Calculated properties

MACE-MPA-0 (machine-learned potential) run on MnCoB4 in Pmm2 (remark: doubtful: it relaxed to a cell whose proportions differ from the given one's by over 8%) finished: formation energy from the elements = -0.3 eV/atom
PET-MAD-S 1.6+D3(BJ) (machine-learned potential) run on In2SeS in R3m finished: formation energy from the elements = -0.7 eV/atom
PET-OMat-S (machine-learned potential) run on 2H-WS2 in P63/mmc (remark: doubtful: it includes the strain energy of another functional's geometry) finished: formation energy from the elements = -0.8 eV/atom [experimental value: formation enthalpy = -259.4 kJ/mol (C7, 298.15 K)]
MACE-MPA-0 (machine-learned potential) run on SiGe7 in R3 finished: formation energy from the elements = 0.2 eV/atom
DFT-PBEsol run on MgGePAs in R3m finished: formation energy from the elements = -0.1 eV/atom
DFT-PBEsol run on La2Cl3Br3 in Pm finished: formation energy from the elements = -2.3 eV/atom
vdW-DF-cx run on C54-titanium disilicide (remark: doubtful: it includes the strain energy of another functional's geometry) finished: formation energy from the elements = -0.6 eV/atom [experimental value: formation enthalpy = -42.9 kcal/mol (298 K)]
DFT-PBEsol run on rock-salt magnesium sulfide finished: formation energy from the elements = -1.5 eV/atom [experimental value: formation enthalpy = -346 kJ/mol (298.15 K)]